First-principles data

## Pb-substituted 4H-SiC (P63mc, 6.25% of C atoms replaced, dopant density 3.0×10²¹ cm⁻³), uncharged dopants in a regular array, each on a hexagonal site next to 4 silicon atoms, r2SCAN lattice as before doping, 3m symmetry at the dopant, SOC ignored
r²SCAN results
remark: not checked against measurements; the structure may be peculiar to so small a cell; another form is close in energy, and other methods may prefer it; the doped cell is a semimetal; the conduction band edge is ill-defined
shift on doping of the fourth-lowest level into which the conduction band edge splits: 0.381 eV
spectral weight of the fourth-lowest level into which the conduction band edge splits: 12 %
shift on doping of the fifth-lowest level into which the conduction band edge splits: 0.668 eV
spectral weight of the fifth-lowest level into which the conduction band edge splits: 13 %

## Si2N2O in Cmc21, Cr on Si's site, charge -1, spin 3/2, about C1 symmetry, nucleus: Si with 1 O at 1.62 Å and 3 N at 1.66 to 1.74 Å, 3.02 Å from the atom with the most spin
PBEsol on HSE06 geometries results
net spin on the atom (in its Voronoi cell): 0.016 electrons

## pristine Ir(111), band of the symmetric Ir-N stretch of N bonded to two C and two Ir (mixed with the motion of the slab's own bonds; one mode per cell) at the reacting site before the step NMe2* + H* → HNMe2 (earlier: HNMe2 dissociates at a bond to H), lateral cell size 1.0 nm²
rev-vdW-DF2 results
remark: such values missed their lab check in r2SCAN+rVV10
harmonic wavenumber: 306 cm-1

## CH₃C(CH)O* on Al/Cu-terminated η2-CuAl(001), Miller indices in the b < c < a setting
r2SCAN+rVV10//rev-vdW-DF2 results
remark: the same calculation in rev-vdW-DF2 missed its lab check
formation energy (against CH4(g), H2O(g) and H2(g)): 2.07 eV

## Mo in Im3̄m, Cl-F complex (substitutional Cl and off-center substitutional F on two Mo sites), cell with 108 lattice sites, actual separation 2.41 Å, nominal site separation 2.73 Å, no bridging host atom, F 4-fold coordinated to Mo
r²SCAN results
shortest F-Mo distance: 2.14 Å
displacement of F off the lattice site: 1.16 Å

## a-In-Ga-O (cation ratio In:Ga = 1:1), O atom (bonded to 2 In and 1 Ga at 1.85 to 2.17 Å), undefected host, quenched structure no. 5
r²SCAN results
remark: such values missed their lab check; a learned potential made the glass
quadrupole coupling C_Q of ¹⁷O: 5.95 MHz
field-gradient asymmetry η: 0.34

## SiH₃–Cl bond-breaking step SiH₃Cl* → SiH₃* + Cl* on Si-terminated t-MoSi₂(112) with 9.7 CO nm⁻² preadsorbed, simulation cell of 1.24 nm² in the surface plane
r2SCAN+rVV10//rev-vdW-DF2 results
remark: the same calculation in rev-vdW-DF2 missed its lab check on clean surfaces' barriers; the surface itself rearranges; the layer rearranges into a lower form than its reference; an adsorbed state may be short-lived; the layer has a lower arrangement that the search missed; counts from the reactant's rearranged layer; the top may be too high, as its layer is in a higher form than the reactant's; may include a further rebuilding of the surface; only an estimate, as no saddle converged
activation barrier from the adsorbed reactant: 2.01 eV

## gaseous SnMe3(NiPr2), name: (diisopropylamido)trimethyltin
ωB97M-V without VV10//ωB97X-D3(BJ) results
remark: not checked against measurements
mean static electronic polarizability: 23.7 Å³

## the reaction AlH3(N(CH3)3)* → AlH2(N(CH3)3)* + H* on Ru(0001) precovered with 3.1 Me-amd per nm², 1.59 nm² cell, Me-amd: N,N'-dimethylacetamidinate
optB88-vdW//rev-vdW-DF2 results
remark: the same calculation in rev-vdW-DF2 missed its lab check on clean surfaces' barriers; the clean surface's cell may differ in width
energy of the transition state less that on the clean surface, both relative to the gas: 1.91 eV

## amorphous 2:1:3 indium-gallium-zinc oxide, Ga atom (bonded to 4 O; to 5 O without the defect; 2.48 Å from the defect) at an O vacancy (charge +2; the missing O was bonded to 2 Ga and 1 Zn; nearest metals Ga at 1.4 Å, Zn at 2.2 Å, Ga at 2.5 Å, Zn at 2.7 Å and Zn at 2.8 Å)
HSE06 on r2SCAN geometries results
remark: such values missed their lab check; a learned potential made the glass; includes a lasting rearrangement of the glass
quadrupole coupling C_Q of ⁷¹Ga: 19.1 MHz

## ZnGaInO₄ in P2/m, H interstitial adjacent to an In vacancy, cation-ordered structure, In site coordinated by 6 O, average distance 2.19 Å, total magnetic moment 1 μB for q = +1 and 0 μB for q = 0
HSE06 + one-dimensional multiphonon theory results
remark: one charge is never the lowest (negative U); such values missed their lab check badly, and real capture can be far faster
direct multiphonon capture cross-section at 300 K (electron capture at charge +1): 3.8e-14 cm²
direct multiphonon capture cross-section at 150 K (electron capture at charge +1): 9.1e-14 cm²
direct multiphonon capture cross-section at 450 K (electron capture at charge +1): 2.2e-14 cm²
direct multiphonon capture coefficient at 300 K (electron capture at charge +1): 9e-07 cm³/s
activation energy of the capture cross-section near 300 K (electron capture at charge +1): -0.03 eV

## Si₀.₅Ge₀.₅(100) with OH-terminated Si and H-terminated Ge on every dimer, on alternate sides of the row, reaction O-H* + InMe3 → O-InMe2* + CH4 (first ligand exchange), 1.22 nm² slab cell
HSE06-D3(BJ)//r2SCAN+rVV10 results
remark: r2SCAN+rVV10 missed its lab check on barriers; one random arrangement of the alloy
activation barrier (from the adsorbed state): 0.81 eV
transition-state energy (relative to the separated reactants): -0.26 eV
reverse barrier (from the adsorbed products): 1.39 eV

## α-GaN, Mg substituting for Ga adjacent to Li substituting for Ga, N↑ − N↓ equivalent to 1 μB at q = 0 and 2 μB at q = -1, higher-lying local minimum at q = -1
HSE results
remark: from an extrapolated curve; such barriers missed their lab check, and real ones can be far lower
Marcus capture barrier (electron capture at charge 0): 0.08 eV
classical capture barrier from the configuration-coordinate curves (hole capture at charge -1): 1.08 eV
Marcus capture barrier (hole capture at charge -1): 0.68 eV

## intact O site in the near-interface region of amorphous Al₂O₃ on SnO(001), 3.8 Å into the amorphous Al2O3 from interface 2, total charge +1, reaction: O-H → H on another O, sought towards the channel's middle
HSE06+D3(BJ) results
remark: one path at one site in one model; an end point may not be fully relaxed; the path dips below its end; not checked against measurements
reverse barrier: 1.13 eV
reaction energy (final less initial state): -0.20 eV

## ZrHfO₄ in Pc, N substituting for O adjacent to La substituting for Zr, polar o-phase, alternating Hf/Zr (001) layers, q = 0, 3-coordinate O site, defect point group C1
r²SCAN results
bond length N-O (at the defect): 1.532 Å
net spin moment: 0 μB

## antipolar orthorhombic (Pbca) HfO2 with Ba on 3.12% of the cation sites and Mo on 3.12% of the cation sites, stress-free, one quasi-random Hf30BaMoO64 cell
r²SCAN results
remark: not checked against measurements
shortest edge of the pseudocubic cell: 5.028 Å
middle edge of the pseudocubic cell: 5.087 Å
longest edge of the pseudocubic cell: 5.245 Å

## the reaction Rh(acac)(cod)* → Rh(cyclo[CCH2CH2CHCHCH2CH2CH])(acac)* + H* on Rh(211) precovered with 5.6 Al per nm², 1.78 nm² cell, acac: acetylacetonate, cod: 1,5-cyclooctadiene
harmonic transition-state theory on rev-vdW-DF2 results
remark: this method missed its lab check on clean surfaces' barriers; may be too fast, as any rise to the separated fragments isn't counted
log10 of the reaction probability per collision from the gas (300 °C): 0.0

## hydroxylated monoclinic HfO2(-111), with 2.3 terminal OH and 2.3 bridging OH per nm², reaction OH* + tBuOH → OtBu* + H2O (surface group's replacement), 1.31 nm² cell
HSE06-D3(BJ)//r2SCAN+rVV10 results
calculated gap of the thin slab with its surface states (before the step): 5.93 eV
highest occupied level of the slab (before the step, relative to vacuum): -7.75 eV
lowest unoccupied level of the slab (before the step, relative to vacuum): -1.82 eV
calculated gap of the thin slab with its surface states (at the transition state): 5.66 eV
calculated gap of the thin slab with its surface states (after the step, with any gaseous product gone): 5.19 eV
highest occupied level of the slab (after the step, with any gaseous product gone, relative to vacuum): -6.86 eV

## Ru(Me-amd)2 adsorbed on Al/Ru-terminated RuAl(110), Me-amd: N,N'-dimethylacetamidinate
rev-vdW-DF2 results
net Bader charge on the adsorbate: -1.10 e
work function change on adsorption (one adsorbate per 1.77 nm²): -1.10 eV
highest harmonic wavenumber of the adsorbate: 3035 cm-1

## O vacancy with added F near the interface of SiO₂ on the polar faces of 4H-SiC, 2.6 Å into the amorphous SiO₂ from interface 1, the Si face (0001) of 4H-SiC against SiO₂
HISS results
remark: one site in one model; not checked against measurements
passivation reaction energy (negative if exothermic) exchanging atoms with F2 molecules (Fermi level at mid-gap of 4H-SiC): -4.58 eV
passivation reaction energy (negative if exothermic) from HF, releasing 1/2 H2 (Fermi level at mid-gap of 4H-SiC): -1.54 eV

## diamond (110) (H-terminated apart from the reacting site), reaction Br* + H* → HBr(g) (recombinative desorption) at two bonded surface atoms (C-Br and C-H), 1.07 nm² slab cell
r2SCAN+rVV10 results
remark: this method missed its lab check on barriers; a higher saddle may lie on the way; a lower path may exist; the products lie above the transition state; the saddle covers only part of the step; the saddle may be that of another motion; the surface rearranged as it relaxed
activation barrier: 2.04 eV
overall barrier (largest rise from any state to a later one, desorption included): 2.51 eV

## monolayer of MoS2, then modified (S replaced by F: 1.4 per nm²), recoil ejection of MoF from the surface, kick along the outward normal to the group MoF as a whole with ligands that it shared with its neighbours, which has 5 Mo-S and 2 F-Mo bonds to the surface and whose Mo lies 1.58 Å below the highest atom, 1.40 nm² cell at 0 K, one trajectory after a recoil of 15.72 eV
r2SCAN molecular dynamics results
magnetic moment within the MoF's atomic spheres (at 109.09 fs): 2.63 μB
magnetic moment within the MoF's atomic spheres (at 132.84 fs): 3.42 μB
magnetic moment within the MoF's atomic spheres (at 158.99 fs): 3.62 μB
magnetic moment within the MoF's atomic spheres (at 191.4 fs): 3.90 μB
magnetic moment within the MoF's atomic spheres (at 230.63 fs): 3.90 μB
magnetic moment within the MoF's atomic spheres (at 282.94 fs): 3.93 μB

## amorphous TiO2, reaction Ti-O + CH3OH → Ti-OCH3 + H-O of one molecule with one Ti-O bond, at one 2.08 Å bond picked for a low transition state, with the attacked Ti bonded to 5 O, and the leaving O to 2 Ti at an angle of 143° to the bond, in the product
r2SCAN+rVV10 results
remark: a learned potential made the glass; other bonds change too; the attacked bond doesn't fully break
Bader charge of the attacked Ti: 2.34 e
Bader charge of the leaving O: -1.23 e
Bader charge of the molecule's O: -1.16 e
Bader charge of the transferred H: 0.66 e

## reaction Ti(N(CH3)2)3(Cp)* → Ti(cyclo[CCHCHCHCH])(N(CH3)2)3* + H* on Si-terminated C54-TiSi2(111) precovered with 3.3 N(CH3)2 per nm², simulation cell of 1.82 nm² in the surface plane
optB88-vdW//rev-vdW-DF2 results
remark: the same calculation in rev-vdW-DF2 missed its lab check on clean surfaces' barriers; the barrier may be far too high, as the top wasn't joined to the reactant; no saddle, as the path falls straight to the products
energy of the proposed path's top above the adsorbed reactant: 1.87 eV
energy of the proposed path's top relative to the gas-phase reactant: 0.91 eV

## 4H-SiC, Ti substituting for Si, 4H structure, k site of the Si sublattice, charge-neutral defect
HSE06 (partly with r2SCAN force constants) + T-matrix results
remark: not checked against measurements; from a small supercell, whose images affect the defect strongly
lowest resonant phonon-scattering frequency (sharp or broad, from the scattering phase shifts): 6.3 THz

## amorphous In-Ga oxide (In:Ga = 3:1), O atom (neighbours Ga at 1.88 Å (which has 4 O), Ga at 2.15 Å (6 O), In at 2.18 Å (6 O), In at 2.38 Å (6 O)), defect-free, quenched sample 5, 1 eV broadening, energy scale calibrated to ZnO's measured peak
LAK with a full core hole on r2SCAN geometries results
remark: such values missed their lab check; a learned potential made the glass
onset of the O K-edge absorption (where the cross-section reaches 0.25 Mb): 532.06 eV
centroid of the O K-edge absorption (over 528 to 548 eV): 538.28 eV
peak energy of the O K-edge absorption (1st of 3 peaks): 534.7 eV
peak energy of the O K-edge absorption (2nd of 3 peaks): 538.5 eV
peak energy of the O K-edge absorption (3rd of 3 peaks): 541.1 eV

## amorphous 1:2:1 indium-gallium-zinc oxide, O atom (neighbours Ga at 1.82 Å (which has 4 O), Ga at 1.88 Å (4 O), Zn at 2.03 Å (5 O); 3.13 Å from the defect) at an O vacancy (charge 0; the missing O was bonded to 2 Ga and 1 Zn; nearest metals Ga at 1.6 Å, Ga at 1.9 Å, Zn at 2.6 Å, Ga at 3.0 Å and Ga at 3.1 Å)
HSE06 ΔSCF on r2SCAN geometries results
remark: not checked against measurements; a learned potential made the glass
core-level O 1s binding-energy shift (relative to its element's mean in the defect-free film): 0.17 eV

## a-SiO₂ slab with a surface OH concentration of 4.1 per nm², reaction O-H* + O-Ti(OEt)3* → (O)2Ti(OEt)2* + EtOH (later ligand exchange; following O-H* + Ti(OEt)4 → O-Ti(OEt)3* + EtOH; the grafted Ti is bonded to one O of the surface), periodic cell with a 1.45 nm² cross section
HSE06-D3(BJ)//r2SCAN+rVV10 results
remark: r2SCAN+rVV10 missed its lab check on barriers; may be largely strain; one patch of a glass that a learned potential made
activation barrier: 0.80 eV
reverse barrier (from the adsorbed products): 0.57 eV
overall barrier (largest rise from any state to a later one, desorption included): 1.17 eV

## H/Ge(110) at a coverage of one H on every top-layer Ge atom, etch step (*Ge)(*GeH)2GeH + I(g) → (*Ge)(*GeH)2Ge• + HI(g) (I• taking H), periodic slab with a lateral area of 1.36 nm²
RPBE//r2SCAN+rVV10 results
remark: r2SCAN+rVV10 missed its lab check on barriers; a barrierless path may exist; a lower path may exist; no saddle was found; semilocal DFT tends to lower or remove radicals' barriers
activation barrier (from the adsorbed state): 0.05 eV

## monoclinic Ga₂O₃, F substituting for O adjacent to Ca substituting for Ga, charge +1, spin 1/2, on the O site with 3 Ga at a mean 1.91 Å and the Ga site with 6 O at a mean 2.00 Å, about C1 symmetry, nucleus: Ga with 6 O at 1.93 to 2.07 Å, 2.07 Å from the atom with the most spin
DD-PBE0 on HSE06 geometries results
remark: the isotropic part lacks core polarization
isotropic ⁶⁹Ga hyperfine coupling a: -42.8 MHz
axial ⁶⁹Ga hyperfine coupling b (A∥ = a + 2b): -0.53 MHz

## a-In-Zn-O (cation ratio In:Zn = 1:2), In atom (bonded to 5 O at 2.08 to 2.30 Å), undefected host, quenched structure no. 4
HSE06 on r2SCAN geometries results
remark: such values missed their lab check, which had only other elements; a learned potential made the glass
quadrupole coupling C_Q of ¹¹⁵In: -158 MHz

## Ce-substituted Pca2₁ Hf₀.₅Zr₀.₅O₂, 12.5% of cation sites, biaxially strained (+2%) (111) film, single Hf₁₄Zr₁₄Ce₄O₆₄ SQS, coherent polarization reversal through the tetragonal structure
GGA-PBEsol results
remark: not checked against measurements
switching barrier: 26.7 meV per formula unit
energy of the reversed state relative to the start, with the dopants left in place: -4.2 meV per formula unit
spontaneous polarization (half the charge switched along c): 43.1 μC/cm²